DFT results

Crystal, Symmetry, Case, Method, Remark, Surface energy [J/m2], expt.
MoOsB4, Pmma, (001) surface, r2SCAN, -, 2.88, -
(01-12) Li2CdTe2 surface, P3m1, -, r2SCAN+rVV10, -, 0.34, -
AgSe, Pa-3, (111) surface, r2SCAN, -, 0.32, -
(010) SrLaRh2O6 surface, Pmn21, -, r2SCAN, -, 1.35, -
(10-10) Ti6ON surface, P-31c, -, r2SCAN, -, 2.15, -
(1-21) Cs4Sc2S5 surface, P-1, -, r2SCAN, -, 0.19, -
(111) Li2PtSi surface, F-43m, -, r2SCAN, -, 0.70, -
(111) ZrPtSn surface, F-43m, -, r2SCAN, -, 1.71, -
BeCdZn2P4, P21, (11-1) surface, r2SCAN, -, 0.63, -
(310) Zn2SiO4 phase III surface, -, -, r2SCAN+rVV10, -, 1.06, -
L12 PdCu3, Pm-3m, (211) surface, PBEsol, -, 1.89, -
Ca5Sm2Rh, C2/m, (40-1) surface, r2SCAN, -, 0.50, -
(0001) Sc2Ge2SeS4 surface, P-3m1, -, r2SCAN, -, 0.03, -
Cs2TiSnMo2O8(AsO4)2, P-1, (001) surface, r2SCAN, may be polar, 0.81, -
CuNbO3, R-3c, (11-23) surface, r2SCAN, -, 0.87, -
(112) PdPtS2 surface, I4122, -, r2SCAN, -, 0.82, -
Pd5TlAs, P4/mmm, (111) surface, r2SCAN, -, 1.28, -
(211) PbLa2S4 surface, I-42d, -, r2SCAN+rVV10, -, 0.80, -
Mg3Si2Te6, R-3, (10-11) surface, r2SCAN+rVV10, -, 0.48, -
(110) rutile-type ZrO2 surface, -, -, r2SCAN, -, 1.12, ZrO2 (phase not stated): mean surface energy = 0.6 J/m²
(001) CuZn2Au3Si2Te8 surface, P2, -, r2SCAN, -, 0.18, -
HgNiO3, R-3, "(0001) surface, no spin", r2SCAN+U, -, 0.44, -
(100) Hf2NiPdGe2 surface, P-4m2, spin-paired calculation, r2SCAN, may be polar, 2.20, -
Os3IrB4, P-6m2, (10-10) surface, r2SCAN, -, 2.68, -
(001) D022 TaPt3 surface, I4/mmm, -, r2SCAN, -, 2.08, -
(112) Cs2Li2HfO4 surface, Cmce, -, r2SCAN, -, 0.43, -
4H-AlN, P63mc, (20-21) surface, r2SCAN+rVV10, may be polar, 3.31, -
L12 ScGa3, Pm-3m, (111) surface, r2SCAN, -, 0.84, -
MgCd3Se4, P-43m, (110) surface, r2SCAN+rVV10, -, 0.52, -
RbKAs, R-3m, (01-12) surface, r2SCAN, -, 0.28, -
(113) CdZn2Ge3As2P4 surface, Fdd2, -, r2SCAN, may be polar, 0.83, -
(10-17) Cs4BeBi2 surface, R-3m, -, r2SCAN+rVV10, -, 0.25, -